Simulation summary

According to scalar-relativistic r2SCAN, the isolated neutral Nb–Sn diatomic system (for the lowest-energy unrestricted determinant found) has a ⟨S^2⟩ at 2.4 Å separation of 4.32. According to r2SCAN, diffusion of interstitial Fe in monoclinic HfO$_2$ (P2$_1$/c, monoclinic) (path: the lowest for long-range travel within one plane, charge 0) (remark: the supercell may bias an open shell's anisotropy; it may have changed its form; not checked against measurements) has a migration energy at +2% biaxial strain in the (001) plane of 2.126 eV.